Calculated properties

gas-phase reaction Sb(NEt2)3 → Sb(NHEt)(NEt2)2 + C2H4
functional: PBE0-D3(BJ)
remark: not checked against measurements
ΔH^‡(298 K), single step: 251.5 kJ/mol
ΔS^‡ for one step at 298 K, 1 bar: -3 J/(mol K)

gas-phase formation of SiH₂INHNH₂ and HI from SiH₂I₂ and N₂H₄ by protonolysis
functional: PBE0-D3(BJ)//ωB97X-D3(BJ)
remark: the same calculation in ωB97M-V missed its lab check on activation energies; the saddle lies below the separated products
enthalpic barrier at 298 K from infinitely separated reactants along the singlet reaction path: -0.5 kJ/mol

gas-phase reaction AlCl3 + HF → AlFCl2 + HCl
functional: ωB97M-V//PBE0-D3(BJ)
remark: not checked against measurements; the saddle lies below the separated products; the reactants first form a complex; the barrier from the reactants' complex may be much higher
Δ‡H (one step, 298 K, from separated reactants): -40.7 kJ/mol
ΔG‡ (298 K, 1 bar), one step, relative to separated reactants: -1 kJ/mol
ΔG‡ (500 K, 1 bar), one step, relative to separated reactants: 27 kJ/mol
ΔG‡ (700 K, 1 bar), one step, relative to separated reactants: 55 kJ/mol

gas-phase reaction Ti(NMe2)4 + H2O → Ti(NMe2)3(OH) + HNMe2
functional: ωB97M-V//PBE0-D3(BJ)
remark: not checked against measurements; the barrier from the reactants' complex may be much higher
Δ‡H (one step, 298 K, from separated reactants): 4.4 kJ/mol
ΔG‡ (298 K, 1 bar), one step, relative to separated reactants: 53 kJ/mol
ΔG‡ (500 K, 1 bar), one step, relative to separated reactants: 85 kJ/mol
ΔG‡ (700 K, 1 bar), one step, relative to separated reactants: 117 kJ/mol

gas-phase oxidative addition NbCp(CO)3 + Si2H6 → Nb(SiH3)2Cp(CO)3
functional: PW6B95-D3(BJ)//ωB97X-D3(BJ)
remark: the same calculation in ωB97M-V missed its lab check on activation energies
enthalpic barrier at 298 K from infinitely separated reactants along the singlet reaction path: -35.1 kJ/mol

gas-phase reaction SiMe3(NHiPr) → SiHMe3 + HN=CMe2
functional: PBE0-D3(BJ)
remark: not checked against measurements
ΔH^‡(298 K), single step: 304.9 kJ/mol
ΔS^‡ for one step at 298 K, 1 bar: -17 J/(mol K)

addition channel of the gas-phase RuOF₄ + H₂ reaction leading to RuH(OH)F₄
functional: ωB97M-V//ωB97X-D3(BJ)
remark: not checked against measurements; spin-contaminated
enthalpic barrier at 298 K from infinitely separated reactants along the singlet reaction path: 211.2 kJ/mol

HfCl₃ + HCl abstraction channel of the gas-phase H + HfCl₄ reaction
functional: PBE0-D3(BJ)//ωB97X-D3(BJ)
remark: the same calculation in ωB97M-V missed its lab check on activation energies; the saddle lies below the separated products; strong spin-orbit coupling is left out
Δ‡H at 298 K (doublet PES, referenced to separated reactants): 67.3 kJ/mol

the gas-phase reaction SiCl3OCH3 → SiHCl3 + HCHO
functional: r2SCAN-D4//PBE0-D3(BJ)
remark: the same calculation in ωB97M-V missed its lab check on main-group barriers
ΔH‡_298 (single step): 324.0 kJ/mol

gas-phase reaction Ga(OEt)3 + H2O → Ga(OH)(OEt)2 + EtOH
functional: ωB97M-V//PBE0-D3(BJ)
remark: not checked against measurements; the saddle lies below the separated products; the reactants first form a complex; the barrier from the reactants' complex may be much higher
Δ‡H (one step, 298 K, from separated reactants): -36.1 kJ/mol
ΔG‡ (298 K, 1 bar), one step, relative to separated reactants: 9 kJ/mol
ΔG‡ (500 K, 1 bar), one step, relative to separated reactants: 40 kJ/mol
ΔG‡ (700 K, 1 bar), one step, relative to separated reactants: 71 kJ/mol

gas-phase reaction Cu(iPr-amd) → CuH + CH3CH(CH3)NC(CH3)NC(CH3)CH3, iPr-amd: N,N'-diisopropylacetamidinate
functional: ωB97M-V//PBE0-D3(BJ)
remark: this method missed its lab check on main-group barriers; the saddle lies below the separated products
ΔH‡_298 (single step): 70.2 kJ/mol

gas-phase reaction AlH3(NMe3) → AlH(NMe3) + H2
functional: r2SCAN-D4//PBE0-D3(BJ)
remark: not checked against measurements
ΔH^‡(298 K), single step: 250.6 kJ/mol

gas-phase reaction SiH3CH3 → SiHCH3 + H2
functional: ωB97M-V//PBE0-D3(BJ)
remark: this method missed its lab check on main-group barriers
ΔH‡_298 (single step): 253.5 kJ/mol

gas-phase ligand-exchange reaction BCl₃ + SiH₂I₂ → BCl₂I + SiH₂ClI
functional: CCSD(T)//ωB97X-D3(BJ)
remark: not checked against measurements; its basis overbinds saddles with such heavy atoms, so the barrier is probably too low
enthalpic barrier at 298 K from infinitely separated reactants along the singlet reaction path: 121.7 kJ/mol

gas-phase reaction B(iPr)Cl2 → BHCl2 + propene
functional: ωB97M(2)//PBE0-D3(BJ)
remark: the same calculation in ωB97M-V missed its lab check
ΔH^‡(298 K), single step: 174.8 kJ/mol

the gas-phase reaction Si2Cl6 → SiCl4 + SiCl2
functional: PBE0-D3(BJ)
remark: the same calculation in ωB97M-V missed its lab check on main-group barriers
ΔH‡_298 (single step): 189.9 kJ/mol
activation entropy ΔS‡ at 298 K, 1 bar, one step: 5 J/(mol K)

gas-phase ligand-exchange reaction MoO₂I₂ + SiH₂Cl₂ → MoH(O)₂I + SiHCl₂I
functional: ωB97M-V//ωB97X-D3(BJ)
remark: not checked against measurements
enthalpic barrier at 298 K from infinitely separated reactants along the singlet reaction path: 105.9 kJ/mol

the gas-phase abstraction SnCl4 + CH3 → SnCl3 + CH3Cl
functional: CCSD(T)//ωB97X-D3(BJ)
remark: the same calculation in ωB97M-V missed its lab check on activation energies; its basis overbinds saddles with such heavy atoms, so the barrier is probably too low
Δ‡H at 298 K (doublet PES, referenced to separated reactants): 55.8 kJ/mol

gas-phase reaction SiH3Me + HF → SiH3F + CH4
functional: ωB97M-V//PBE0-D3(BJ)
remark: not checked against measurements; the barrier from the reactants' complex may be much higher
Δ‡H (one step, 298 K, from separated reactants): 144.8 kJ/mol
ΔG‡ (298 K, 1 bar), one step, relative to separated reactants: 185 kJ/mol
ΔG‡ (500 K, 1 bar), one step, relative to separated reactants: 213 kJ/mol
ΔG‡ (700 K, 1 bar), one step, relative to separated reactants: 241 kJ/mol

gas-phase reaction Si(NMe2)3(NEtMe) → SiH(NMe2)3 + MeN=CHMe
functional: ωB97M(2)//PBE0-D3(BJ)
remark: not checked against measurements
ΔH^‡(298 K), single step: 311.5 kJ/mol

gas-phase reaction SiCl2(CH3)2 → SiCl(CH2)(CH3) + HCl
functional: PBE0-D3(BJ)
remark: the same calculation in ωB97M-V missed its lab check on main-group barriers; the saddle lies below the separated products
ΔH‡_298 (single step): 312.1 kJ/mol
activation entropy ΔS‡ at 298 K, 1 bar, one step: 18 J/(mol K)

gas-phase reaction SiCl3(NEtMe) → SiHCl3 + MeN=CHMe
functional: CCSD(T)//PBE0-D3(BJ)
remark: not checked against measurements
ΔH^‡(298 K), single step: 291.4 kJ/mol

gas-phase reaction ScMe3 + NH3 → ScMe2(NH2) + CH4
functional: r2SCAN-D4//PBE0-D3(BJ)
remark: not checked against measurements; the reactants first form a complex; the barrier from the reactants' complex may be much higher
Δ‡H (one step, 298 K, from separated reactants): -78.7 kJ/mol

gas-phase reaction Sn(dmamp)2 + HF → SnF(dmamp) + Hdmamp, dmamp: 1-dimethylamino-2-methyl-2-propoxo
functional: r2SCAN-D4//PBE0-D3(BJ)
remark: not checked against measurements; the saddle lies below the separated products; the reactants first form a complex; the barrier from the reactants' complex may be much higher
Δ‡H (one step, 298 K, from separated reactants): -40.6 kJ/mol

gas-phase reaction Zn(C2H5)Br → ZnHBr + C2H4
functional: ωB97M(2)//PBE0-D3(BJ)
remark: the same calculation in ωB97M-V missed its lab check on main-group barriers
ΔH‡_298 (single step): 215.7 kJ/mol

the gas-phase reaction ZrCp2Me2 + H2O → ZrCp2Me(OH) + CH4
functional: CCSD(T)//PBE0-D3(BJ)
remark: not checked against measurements; the barrier from the reactants' complex may be much higher
Δ‡H (one step, 298 K, from separated reactants): 23.2 kJ/mol

gas-phase oxidative addition CuCp + Si2H6 → Cu(SiH3)2Cp
functional: PBE0-D3(BJ)//ωB97X-D3(BJ)
remark: the same calculation in ωB97M-V missed its lab check on activation energies
enthalpic barrier at 298 K from infinitely separated reactants along the singlet reaction path: -99.0 kJ/mol

gas-phase silylation Ru(CH3)Cp(CO)2 + SiH4 → Ru(SiH3)(CH3)(CO)2 + CpH
functional: PBE0-D3(BJ)//ωB97X-D3(BJ)
remark: not checked against measurements; the saddle lies below the separated products; part of the path wasn't followed, so the barrier may be higher
enthalpic barrier at 298 K from infinitely separated reactants along the singlet reaction path: 146.2 kJ/mol

gas-phase reaction SnH3Et → SnH2 + C2H6
functional: ωB97M(2)//PBE0-D3(BJ)
remark: not checked against measurements
ΔH^‡(298 K), single step: 230.2 kJ/mol

gas-phase ligand-exchange reaction Pt(CH₂CHCH₂)₂ + Zn(C₂H₅)₂ → Pt(CH₂CHCH₂)(C₂H₅) + Zn(CH₂CHCH₂)(C₂H₅)
functional: PBE0-D3(BJ)//ωB97X-D3(BJ)
remark: not checked against measurements; the saddle lies below the separated products
enthalpic barrier at 298 K from infinitely separated reactants along the singlet reaction path: 32.0 kJ/mol

Al(CH₃)₃ + SiH₄ → Al(SiH₃)(CH₃)₂ + CH₄ (silylation, gas phase)
functional: PBE0-D3(BJ)//ωB97X-D3(BJ)
remark: not checked against measurements
enthalpic barrier at 298 K from infinitely separated reactants along the singlet reaction path: 102.7 kJ/mol

gas-phase reaction AsH2(OMe) → AsH3 + HCHO
functional: ωB97M(2)//PBE0-D3(BJ)
remark: not checked against measurements
ΔH^‡(298 K), single step: 297.6 kJ/mol